Simulation summary

According to r2SCAN, Ga2Se5 (C2/m, No. 12) has an energy of the lowest opposite-spin conduction state above the conduction band minimum of 0.00 eV, an energy separation to the next conduction band at the CBM of 0.77 eV, a smallest separation ΔE_min to the next band for near-edge hole states of 0.33 eV, a mh* along the lightest direction of 0.50 m₀, a hole effective mass in the heaviest direction of 2.90 m₀ and a magnitude of the exchange splitting of the valence band edge of 0.00 eV.
At the a calculation of effective masses (r2SCAN on HSE06's structure, without spin-orbit coupling) level, SnGe2O6 (P4_2/mnm, No. 136) shows an energy of the lowest opposite-spin conduction state above the conduction band minimum of 0.00 eV, an energy separation to the next conduction band at the CBM of 3.05 eV, a smallest separation ΔE_min to the next band for near-edge hole states of 0.39 eV, a mh* along the lightest direction of 1.33 m₀, a hole effective mass in the heaviest direction of 1.97 m₀ and a magnitude of the exchange splitting of the valence band edge of 0.00 eV.
According to r2SCAN, 3R-LaCuO2 has an energy of the lowest opposite-spin conduction state above the conduction band minimum of 0.00 eV, an energy separation to the next conduction band at the CBM of 1.77 eV, a smallest separation ΔE_min to the next band for near-edge hole states of 0.00 eV, a mh* along the lightest direction of 1.99 m₀, a hole effective mass in the heaviest direction of 5.93 m₀ and a magnitude of the exchange splitting of the valence band edge of 0.00 eV.
According to a calculation of effective masses (r2SCAN on HSE06's structure, without spin-orbit coupling), Be3Ga4AlSi3BN12 (Pc, No. 7) has an energy of the lowest opposite-spin conduction state above the conduction band minimum of 0.00 eV, an energy separation to the next conduction band at the CBM of 0.76 eV, a smallest separation ΔE_min to the next band for near-edge hole states of 0.00 eV, a mh* along the lightest direction of 0.86 m₀, a hole effective mass in the heaviest direction of 3.47 m₀ and a magnitude of the exchange splitting of the valence band edge of 0.00 eV.
At the a calculation of effective masses (r2SCAN on HSE06's structure, without spin-orbit coupling) level, gamma-Si3N4 (Fd-3m) shows an energy of the lowest opposite-spin conduction state above the conduction band minimum of 0.00 eV, an energy separation to the next conduction band at the CBM of 0.00 eV, a smallest separation ΔE_min to the next band for near-edge hole states of 0.00 eV, a mh* along the lightest direction of 0.89 m₀, a hole effective mass in the heaviest direction of 0.89 m₀ and a magnitude of the exchange splitting of the valence band edge of 0.00 eV.
According to r2SCAN, Sr4Sm4Ga3AlO16 (P-1) has an energy of the lowest opposite-spin conduction state above the conduction band minimum of 0.00 eV, an energy separation to the next conduction band at the CBM of 0.27 eV, a smallest separation ΔE_min to the next band for near-edge hole states of 0.00 eV, a mh* along the lightest direction of 0.76 m₀, a magnitude of the exchange splitting of the valence band edge of 0.00 eV and an energy separation between the highest and second-highest valence bands at the VBM k-point of 0.01 eV.
According to a calculation of effective masses (r2SCAN on HSE06's structure, without spin-orbit coupling), carborundum (SiC) (Pnnm, No. 58) has an energy of the lowest opposite-spin conduction state above the conduction band minimum of 0.00 eV, an energy separation to the next conduction band at the CBM of 0.83 eV, a smallest separation ΔE_min to the next band for near-edge hole states of 0.00 eV, a mh* along the lightest direction of 0.71 m₀, a hole effective mass in the heaviest direction of 1.79 m₀ and a magnitude of the exchange splitting of the valence band edge of 0.00 eV. Experiment gives SiC (α, hexagonal, P63mc) a hole mass of 1 m_e.
At the a calculation of effective masses (r2SCAN on HSE06's structure, without spin-orbit coupling) level, schafarzikite-type zinc antimonite shows an energy of the lowest opposite-spin conduction state above the conduction band minimum of 0.00 eV, an energy separation to the next conduction band at the CBM of 0.17 eV, a smallest separation ΔE_min to the next band for near-edge hole states of 0.00 eV, a mh* along the lightest direction of 1.48 m₀, a hole effective mass in the heaviest direction of 1.77 m₀ and a magnitude of the exchange splitting of the valence band edge of 0.00 eV.
At the a calculation of effective masses (r2SCAN on HSE06's structure, without spin-orbit coupling) level, chalcopyrite BeSiN2 (I-42d) shows an energy of the lowest opposite-spin conduction state above the conduction band minimum of 0.00 eV, an energy separation to the next conduction band at the CBM of 2.78 eV, a smallest separation ΔE_min to the next band for near-edge hole states of 0.00 eV, a mh* along the lightest direction of 1.09 m₀, a hole effective mass in the heaviest direction of 1.11 m₀ and a magnitude of the exchange splitting of the valence band edge of 0.00 eV.